Computed values

Within HSEsol+SOC, a (001) film of HfMo2Nb6 (about 9 Å thick, orientation given in the ordered crystal's axes, with titanium in place of the outermost niobium) is found to have a density of states within about 0.2 eV of the Fermi level of 0.737 states/eV per atom.

Within DFT (r2SCAN), the (110) surface of gadolinium monophosphide (GdP) (Fm-3m) (10.0-Å-thick slab) is found to have a density of states within about 0.2 eV of the Fermi level of 0.192 states/eV per atom and a largest spin moment on one atom of 6.815 μB.